[DFT-PBEsol] HfSiO4 in I41md (remark: doubtful: the cell and its end members may not have kept one structure): mixing enthalpy with respect to P42/mnm SiO2 and P42/mnm HfO2 = 158.8 meV atom⁻¹